Computed values

formula & symmetry & theory & remark & bulk-to-shear modulus ratio & v_l [km/s] & transverse sound velocity [km/s] & mean sound speed [km/s] & θ_Debye [K] & lower limit of lattice thermal conductivity [W m-1 K-1] & experiment \\
\hline
AgScP2O7 & No. 5 & DFT (r2SCAN) & - & 2.74 & 6.96 & 3.45 & 3.87 & 502 & 1.5 & - \\
Y4As3Se & I4/mmm & DFT (r2SCAN) & metallic, and in good metals electrons carry most of the heat & 1.44 & 5.35 & 3.21 & 3.55 & 364 & 0.78 & - \\
MnMoS4 & P-6m2 & r2SCAN+rVV10 & - & 1.52 & 4.53 & 2.68 & 2.97 & 339 & 0.81 & - \\
primitive tetragonal HoRh4B4 & - & DFT (r2SCAN) & metallic, and in good metals electrons carry most of the heat & 2.41 & 6.22 & 3.21 & 3.60 & 474 & 1.4 & longitudinal speed of sound 5.4 km/s (polycrystal, ultrasonic pulse echo) \\
Pt3Cu2Zn & No. 164 & DFT (r2SCAN) & metallic, and in good metals electrons carry most of the heat & 3.72 & 4.24 & 1.89 & 2.13 & 266 & 0.78 & - \\
TiRuRh6 & No. 123 & DFT (r2SCAN) & metallic, and in good metals electrons carry most of the heat & 1.75 & 6.41 & 3.65 & 4.06 & 503 & 1.3 & - \\
Ba2BiPtO6 & No. 225 & DFT (r2SCAN) & metallic, and in good metals electrons carry most of the heat & 1.28 & 4.52 & 2.80 & 3.09 & 372 & 0.93 & - \\
Sc2TiRh5B2 & No. 127 & DFT (r2SCAN) & metallic, and in good metals electrons carry most of the heat & 2.01 & 6.53 & 3.57 & 3.98 & 499 & 1.3 & - \\
La2NiCuZn4 & Amm2 & DFT (r2SCAN) & metallic, and in good metals electrons carry most of the heat & 2.57 & 3.92 & 1.99 & 2.23 & 250 & 0.62 & - \\
YAuSnS3 & No. 63 & DFT (r2SCAN) & - & 2.15 & 3.71 & 1.98 & 2.22 & 228 & 0.51 & - \\
La2PS & No. 123 & r2SCAN+rVV10 & metallic, and in good metals electrons carry most of the heat & 1.73 & 5.26 & 3.00 & 3.34 & 334 & 0.71 & - \\
La2Zn2In3 & No. 63 & DFT (r2SCAN) & metallic, and in good metals electrons carry most of the heat & 1.51 & 4.07 & 2.41 & 2.67 & 270 & 0.57 & - \\